Simulation summary

r2SCAN+rVV10 gives WTeO₆ (space group P2₁/c, no. 14) a volume of 12.1 Å³ per atom.